compound, space group, system, method, remark, result
dissociative electron attachment to gas-phase SbClBr2 yielding Br⁻ and SbClBr, -, -, CCSD(T)//ωB97X-D3(BJ), not checked against measurements, thermochemical threshold energy at 0 K -0.52 eV
N on O's site in amorphous InGaZnO4 of low density (5.53 g/cm³), -, "at an O site originally bonded to Zn at 1.96 Å, In at 2.05 Å, In at 2.07 Å", DD-PBE0, "a learned potential made the glass; not checked against measurements, and a related check on crystals missed; a single hole may be bound too weakly; one site in one model", transition level below conduction band (0/-1) 1.03 eV; transition level above valence band (0/-1) 2.45 eV
"monoclinic (P21/c) ZrO2 with Y on 12.5% of the cation sites, Ti on 6.25% of the cation sites and compensating vacancies on 3.12% of the O sites", -, "stress-free, one quasi-random Zr26Y4Ti2O62 cell", r2SCAN, not checked against measurements, shortest edge of the pseudocubic cell 5.194 Å; middle edge of the pseudocubic cell 5.243 Å; longest edge of the pseudocubic cell 5.325 Å
lone F adatom on free-standing phosphorene-like (puckered) monolayer SnS, -, -, HSE06, -, most stable charge with Fermi level in mid gap -1 e; highest stable charge 1 e; lowest stable charge -1 e
ordered Ge0.25Si0.75, "P-4m2, no. 115", "Al at an interstitial site, ordered structure, atoms exchanged with the bulk elements", HSE06, a lower state may be missing; not checked against measurements, formation energy with Fermi level in mid gap 2.73 eV; most stable charge with Fermi level in mid gap 1 e; formation energy with Fermi level at valence band top (charge +1) 2.27 eV
monoclinic hafnium(IV) oxide, "P21/c, no. 14", "C at an interstitial site, overall spin moment 0 μB when the defect charge is 0, 1 μB when it is -1, metastable arrangement when it is -1", r2SCAN, one charge is never the lowest (negative U), mass-weighted displacement ΔQ between the charge states (0/-1) 4.27 amu^½ Å; largest displacement of an atom between the charge states (0/-1) 0.43 Å
individual Co atom on the (110) surface of Cu, -, -, r2SCAN+rVV10, -, energy change on exchange with a surface atom -0.045 eV
amorphous Ga-Zn oxide (Ga:Zn = 2:1), -, "O atom (bonded to 3 Ga at 1.85 to 1.96 Å), defect-free, quenched sample 2", HSE06 on r2SCAN geometries, such values missed their lab check; a learned potential made the glass, quadrupole coupling C_Q of ¹⁷O 5.07 MHz
the gas-phase dissociative ionization e⁻ + Ge(O)Me → GeO⁺ + CH3 + 2 e⁻, -, -, ωB97M-V//ωB97X-D3(BJ), not checked against measurements, thermochemical threshold energy at 0 K 11.21 eV
InCl3 adsorbed on the hydroxylated monoclinic ZrO2 (-111) surface (4.5 bridging OH/nm²), -, "molecular adsorption, coverage 0.75 nm⁻²", HSE06-D3//r2SCAN+rVV10, "not checked against measurements; counts from the monomer, though the vapour can be largely dimers; a bond of the surface opens", adsorption energy (negative if bound) -3.34 eV
gas-phase reaction [InH2(OMe)]2 → 2 InH2(OMe), -, -, ωB97M(2)//PBE0-D3(BJ), not checked against measurements, dissociation enthalpy at 298 K 209.9 kJ/mol
gas-phase reaction [AlHCl2]2 → 2 AlHCl2, -, -, PBE0-D3(BJ), not checked against measurements, dissociation enthalpy at 298 K 129.1 kJ/mol; reaction entropy at 298 K and 1 bar 172 J/(mol K)